Calculated properties

Compound	Case	Functional	Remark	Result
coincidence interface of B20 CoSi(001) with Ti(0001)	matched at 6:15 surface cells, rotated by 0°, Ti strained by 3.4% and -0.5%	DFT (r2SCAN)	this method missed its lab check; an idealized interface; the partner is strained, as a thick film wouldn't be; the partner has distorted; the interface was relaxed in a higher electronic state; its electronic or magnetic state is unsure	work of adhesion (W$_{adh}$) 3.89 J m⁻²
m-HfO$_{2}$	Cr on the Hf site, charge +1, spin 1/2, about C1 symmetry, nucleus: O with 1 Cr at 1.77 Å and 2 Hf at 2.15 to 2.19 Å, 1.77 Å from the atom with the most spin	hybrid DFT (HSE06)	-	a$_{iso}$(¹⁷O) 3.85 MHz; ¹⁷O anisotropic hfi parameter (A∥ − a)/2 -12.4 MHz; nuclear quadrupole coupling constant of ¹⁷O -3.95 MHz; EFG asymmetry parameter η 0.45; N↑ − N↓ in the atom's Voronoi cell 0.010 electrons; s-projected spin magnetization within the atom's PAW sphere -0.001 electrons